Task: estimate the HSE result for CsRbNaAs (P63mc) (at 4 GPa).
Answer: calculated Eg 1.22 eV

Q: What does HSE give for InAlAs2 (P3m1)?
A: The calculated Eg is 1.18 eV.

Task: estimate the MS-PBEl result for monoclinic Ga3In2P4As (Cm).
Answer: calculated Eg 1.13 eV

Task: estimate the LAK result for infinite-layer CuSrO2 (P4/mmm) (-2.4% isotropic strain within the (100) plane).
Answer: calculated Eg 0.00 eV
Experimentally, unstrained CuSrO2 (phase not stated) has an optical gap of 1.8 eV.